First-principles data

Compound  System  Method  Remark  Result
Au_Ta substitutional defect in amorphous TaB2  mean over sites  RPBE on r2SCAN geometries  not checked against measurements; a learned potential made the glass; some hops end in hardly any well; sites were chosen for an easy hop of the host's atom  migration barrier into a neighboring Ta vacancy 0.34 eV
Y_Ta substitutional defect in amorphous Ta50N32O18  mean over sites  DFT-r2SCAN  not checked against measurements; a learned potential made the glass; sites were chosen for an easy hop of the host's atom  migration barrier into a neighboring Ta vacancy 0.48 eV
B_Ta substitutional defect in amorphous Cu50Ta50  mean over sites  DFT-r2SCAN  not checked against measurements; a learned potential made the glass; other atoms move most in some hops; some hops don't start from their lowest state; only 1 site gave a value; sites were chosen for an easy hop of the host's atom  migration barrier into a neighboring Ta vacancy 0.53 eV
B_Ta substitutional defect in amorphous Ta50C25N25  mean over sites  PBEsol on r2SCAN geometries  not checked against measurements; a learned potential made the glass; sites were chosen for an easy hop of the host's atom  migration barrier into a neighboring Ta vacancy 0.80 eV
Sb_Ta substitutional defect in amorphous Ta75Si25  mean over sites  RPBE on r2SCAN geometries  not checked against measurements; a learned potential made the glass; some hops end in hardly any well; only 2 sites gave a value; sites were chosen for an easy hop of the host's atom  migration barrier into a neighboring Ta vacancy 0.51 eV; ΔQ relative to Ta self-diffusion (ΔE_m − E_b, vacancy mechanism, E_b > 0 for attraction) -0.25 eV